Simulation summary

Ca3Cr4O8Sr [No. 123] by derived from the RPA on the spins' coupling (on r2SCAN+U's orbitals) -> RPA stabilisation of the most favourable antiparallel state with respect to the ferromagnet 335 meV per magnetic atom
F6NbZn [No. 62] by PET-OMat, harmonic, on a structure that the potential relaxed and DFT didn't -> lowest Γ-point optical phonon frequency from a machine-learned potential (negative if imaginary) 59 cm⁻¹, highest Γ-point phonon frequency without LO-TO splitting (machine-learning potential) 598 cm⁻¹, lowest vibrational wavenumber among modes that double the unit cell (machine-learned force field, negative when imaginary) 35 cm⁻¹, MLIP minimum phonon frequency ω_min (negative if imaginary, otherwise 0) 0 cm⁻¹, maximum phonon frequency (machine-learning potential) 598 cm⁻¹, average vibrational frequency calculated with a machine-learned force field 268 cm⁻¹
AlNbO6Pt [No. 2] by DFT-r2SCAN -> volume per atom 10.3 Å³/atom
Mn2CoAl [P42/mnm] by DFT-r2SCAN -> maximum spin polarization of the current over all directions 51 %, largest altermagnetic band splitting 0.57 eV, average altermagnetic (AM) splitting of opposite-spin bands 0.068 eV, energy of the lowest non-altermagnetic order relative to the lowest altermagnetic order 55.2 meV per magnetic atom
MgMoN2 [No. 187] by DFT-r2SCAN -> net spin moment 0.00 μB/atom
Y2ScFe6Os3B6 [C222] by DFT-r2SCAN -> net spin moment 0.22 μB/atom
C2Mn4V5 [No. 139] by DFT-r2SCAN -> volume per atom 11.7 Å³/atom
Lu2O3 [R-3c], no spin by DFT-HSE06 -> calculated VBM–CBM gap 5.86 eV; vs experiment: Lu2O3 (cubic, Ia-3): band gap = 5.8 eV
Lu2OsReRu8Sn5Ta3 [No. 119] by DFT-r2SCAN -> E_f -0.43 eV atom⁻¹
CaRb3Te7Y3 [No. 160] by DFT-HSE06 -> calculated E_g (direct) 1.68 eV, calculated SOC-corrected band gap 0.88 eV
CrMn2S6Sb [No. 74] by r2SCAN+rVV10 (remark: the magnetic order is undecided) -> largest local moment 4.08 μB, saturation magnetisation μ_0M_s 0.39 T, absolute value of the spin polarization at E_F 70 %, energy advantage of parallel spin alignment over the best alternative arrangement -12 meV per magnetic atom
NaNbO6SrV(100) slab [No. 98] by DFT-r2SCAN -> surface energy σ 0.95 J/m²
Ba2Sb2Te5 [No. 18] by DFT-r2SCAN -> E_f -1.00 eV atom⁻¹
AlTiTaN4 [P21/c] by DFT-r2SCAN -> net spin moment 0.00 μB/atom
Al6Mn6NbSi8 [No. 5] by DFT-r2SCAN -> E_f -0.25 eV atom⁻¹
O6Ru2Si [No. 62] by DFT-r2SCAN -> density 5.57 g cm⁻³, ΔE vs. competing phases 150 meV per atom, cohesive energy 5.46 eV atom⁻¹
Li6SiTi [No. 63] by DFT-r2SCAN -> density 1.38 g cm⁻³, ΔE vs. competing phases 98 meV per atom, cohesive energy 2.48 eV atom⁻¹, D(E_F) 0.38 per eV per atom
Al2AuPd8(112) slab [No. 12] by DFT-r2SCAN -> surface energy σ 1.46 J/m²
LiFe3Ni3SiP3 [Amm2] by DFT-r2SCAN -> net spin moment 0.00 μB/atom
MoO6YZn2 [No. 29] by DFT-r2SCAN (remark: the magnetic order is undecided) -> largest local moment 0.40 μB, saturation magnetisation μ_0M_s 0.04 T, absolute value of the spin polarization at E_F 69 %, energy advantage of parallel spin alignment over the best alternative arrangement -1 meV per magnetic atom
N5Nb2Ti2Zr [No. 166] by DFT-r2SCAN -> net spin moment 0.00 μB/atom
BiCr3Zr2 [No. 11] by DFT-r2SCAN -> E_f 0.01 eV atom⁻¹
LaN3Sc2 [No. 12] by DFT-r2SCAN -> density 5.56 g cm⁻³, cohesive energy 6.28 eV atom⁻¹
berlinite (AlPO4) [P3121] by DFT-r2SCAN -> compression modulus 33 GPa; vs experiment: bulk modulus = 36 GPa (berlinite, single crystal, isothermal, pressure derivative assumed 4, static compression)
AgBr2F12Nb2 [No. 2] by rev-vdW-DF2 -> net spin moment 0.00 μB/atom
AsCoMn [No. 62] by DFT-r2SCAN -> compression modulus 91 GPa
ZnZrGeO5 [Pbam] by r2SCAN+U -> density 6.17 g cm⁻³
PBrCl4 [P4/nmm], (100) surface by r2SCAN+rVV10 -> surface energy σ 0.16 J/m²
Ge5Pt3 [No. 4], no spin by DFT-r2SCAN -> density 11.00 g cm⁻³, cohesive energy 4.93 eV atom⁻¹, D(E_F) 0.282 per eV per atom
NiAs-type MgTe [P63/mmc], (10-12) surface by r2SCAN+rVV10 -> surface energy σ 0.55 J/m²
Pb3SnTe4 [No. 123] by DFT-HSE06 (remark: without spin-orbit coupling) -> calculated VBM–CBM gap 0.65 eV
CuO5Sc3 [No. 11] by DFT-r2SCAN -> volume per atom 12.2 Å³/atom